With DFT (PBEsol), we obtain for B substituting for C (next to 6 Ti) in Ti2Mo2C3 (R-3m) (1 in 12) a density of states within about 0.4 eV of the Fermi level of 0.335 states/eV per atom.

With vdW-DF3-opt2, we obtain for a Cu-for-Au substitution (Cu_Au) (next to 7 Au and 3 In) in Au7In3 (P-3c1, trigonal) (site fraction 1/42) (remark: doubtful: it includes the strain energy of another functional's geometry) a substitution energy of 0.14 eV.

Calculations on the (110) surface of Ti3NbRu4 (P4/mmm) (8.7 Å film) with r2SCAN+rVV10 yield a surface energy of 2.90 J/m².

Calculations on Sb substituting for Te (site 4 of 4) in WMo3S4Te4 (Cm) (1 in 16) with HSE06+D3(BJ) yield a calculated widest gap near the Fermi level of 0.667 eV and a calculated gap between filled and empty levels of 0.000 eV.

Calculations on a Sc-for-Cu substitution (Sc_Cu) in SrCu2O3 (Cmmm, orthorhombic) (site fraction 1/12) with DFT (PBEsol) yield a substitution energy of -5.67 eV.

With r2SCAN meta-GGA, we obtain for a neutral Pd-site vacancy (V_Pd) (next to 4 La and 8 Pd) in LaZrPd6 (P4/mmm, tetragonal) (32-site supercell) a mean outward shift of the defect site's first shell of neighbours of -0.016 Å and a largest shift of a host atom of 0.078 Å.

Calculations on Mg2ZrO4(010) (C2/m, monoclinic) (slab thickness = 8.3 Å) with HSE06 hybrid DFT yield an ionization potential of 5.32 eV.

With BEEF-vdW, we obtain for Mn3Co5Ni2(110) (P4/mmm, tetragonal) (slab thickness = 6.9 Å) (remark: not the ground state; doubtful: it includes the strain energy of another functional's geometry) a surface energy of 1.92 J/m².

With PET-OMat-S (machine-learned potential), we obtain for ordered Hg0.4Zn0.6S (Imm2, orthorhombic) a shear modulus (Hill average) of 24.40 GPa, a Young's modulus (Hill average) of 64.32 GPa, a Poisson's ratio (Hill average) of 0.318, a longitudinal speed of sound in a polycrystal of 4.060 km/s, a transverse speed of sound in a polycrystal of 2.096 km/s and an elastic Debye temperature of 246.9 K.

Calculations on an In-for-Ge substitution (In_Ge) in LuCo2Ge2 (I4/mmm, tetragonal) (site fraction 1/10) with optPBE-vdW yield a density of states within about 0.4 eV of the Fermi level of 0.693 states/eV per atom.

With r2SCAN meta-GGA, we obtain for Fe2Pt5Ni3 (P4/mmm) a lattice constant a of 2.715 Å and a lattice constant c of 18.24 Å.

With r2SCAN meta-GGA, we obtain for a neutral Pt-site vacancy (V_Pt) in ZrIr2Pt (P4/mmm, tetragonal) (32-site supercell) a density of states within about 0.4 eV of the Fermi level of 0.581 states/eV per atom.

With r2SCAN meta-GGA, we obtain for Li3CdTi4Al4Ga4 (Fmm2, orthorhombic) a density of states within about 0.4 eV of the Fermi level of 0.372 states/eV per atom and an energy of mixing from CdTiAlGa and LiTiAlGa in the Pmm2 structure of 9.104 meV/atom.

With MACE-MPA-0 (machine-learned potential), we obtain for Ti3NbCo8Al4 (Pm-3m) an energy of formation of -0.57 eV per atom.

Calculations on VMo(001) (P4/nmm, tetragonal) (slab thickness = 12.2 Å) with DFT (PBEsol) (remark: doubtful: the cells may differ in a second way, such as a distortion that only some of them made, so their differences needn't come from the stated change) yield a density of states within about 0.2 eV of the Fermi level of 1.284 states/eV per atom.

Calculations on CoCuInBi (Pmc21, orthorhombic) with PET-OMat-S (machine-learned potential) yield an energy of formation of 0.20 eV per atom.

With r2SCAN meta-GGA, we obtain for a Pd-for-Ag substitution (Pd_Ag) in ScAgZn2 (F-43m, cubic) (site fraction 1/8) a density of states within about 0.4 eV of the Fermi level of 0.415 states/eV per atom.

Calculations on a neutral Sn-site vacancy (V_Sn) in Mg2Au4Sn (C2/m, monoclinic) (42-atom supercell, elemental reference states) with r2SCAN+SOC (remark: doubtful: it includes the strain energy of another functional's geometry) yield a defect formation energy of 0.19 eV.

With SCAN+rVV10, we obtain for Ni3PdCu2Sn2 (Pn-3m) a density of states within about 0.4 eV of the Fermi level of 0.539 states/eV per atom.

With r2SCAN meta-GGA, we obtain for ZrWGe (Pnma, orthorhombic) a density of states within about 0.4 eV of the Fermi level of 0.382 states/eV per atom.

Calculations on RbNa2TaSe4(100) (I-42m, tetragonal) (slab thickness = 11.3 Å) with BEEF-vdW (remark: doubtful: it includes the strain energy of another functional's geometry) yield a surface energy of 0.26 J/m².

With DFT (PBEsol), we obtain for a Hg-for-Al substitution (Hg_Al) (site 2 of 2) in In3Al2As2Sb3 (Cm, monoclinic) (site fraction 1/6) a substitution energy of 0.55 eV.

Calculations on a Lu-for-Hf substitution (Lu_Hf) in HfS3 (P21/m, monoclinic) (site fraction 1/8) with HSE06+D3(BJ) (remark: doubtful) yield a net spin moment of the cell of 0.493 μB and a largest spin moment on one atom of 0.028 μB.

With DFT (PBEsol), we obtain for Ni8Cu (I4/mmm, tetragonal) a net moment of 0.52 μB per atom.

With r2SCAN+rVV10, we obtain for Mn substituting for Ag (site 2 of 4) in Ag4HgGe2S7 (Cc) (1 in 8) (remark: doubtful: the moment doesn't fit the electron count, so bands are partly filled on this k-mesh) a calculated widest gap near the Fermi level of 0.594 eV and a calculated gap between filled and empty levels of 0.000 eV.

With HISS, we obtain for ZrSb(010) (Cmcm, orthorhombic) (slab thickness = 15.6 Å) a calculated band gap of 0.00 eV.

With HSE06 hybrid DFT, we obtain for V6CrOs3Ru2 (Immm, orthorhombic) a volume of 13.0 Å³ per atom.

Calculations on a Ni-for-Ge substitution (Ni_Ge) in beta-MoGe2 (I4/mmm, tetragonal) (site fraction 1/18) with OFR2 (remark: doubtful: it includes the strain energy of another functional's geometry) yield a substitution energy of 1.07 eV.

Calculations on a Sb-for-Sn substitution (Sb_Sn) (next to 3 Ge and 1 Sn) in Sn3Ge5Si4 (Cm, monoclinic) (site fraction 1/9) with HSE06 hybrid DFT yield a calculated widest gap near the Fermi level of 0.219 eV and a calculated gap between filled and empty levels of 0.000 eV.

Calculations on Hf3SiN(110) (Cmcm, orthorhombic) (slab thickness = 12.9 Å) with optB88-vdW yield a work function of 3.86 eV.

Calculations on BaSr3CaZn (I4/mmm, tetragonal) with DFT-LDA yield a density of states within about 0.4 eV of the Fermi level of 1.050 states/eV per atom and an energy of mixing from Ba4CaZn and Sr4CaZn in the P4/mmm structure of -8.075 meV/atom.

Calculations on a Cd-for-Ag substitution (Cd_Ag) in Ag2GeS2Te (Imm2, orthorhombic) (10% Cd substitution) with r2SCAN+SOC yield a calculated widest gap near the Fermi level of 0.294 eV and a calculated gap between filled and empty levels of 0.000 eV.